Calculated properties

HSE06 gives Ba5SrSe2Te4 (C2/m) (remark: doubtful: it includes the strain energy of another functional's geometry) a formation energy referenced to the Immm phases of Sr3SeTe2 and Ba3SeTe2 of 6.869 meV per atom.
r²SCAN+D3(BJ) predicts that Ba3Sr3Se2Te4 (C2) (remark: doubtful: it includes the strain energy of another functional's geometry) has a formation energy referenced to the Immm phases of Sr3SeTe2 and Ba3SeTe2 of 14.76 meV per atom.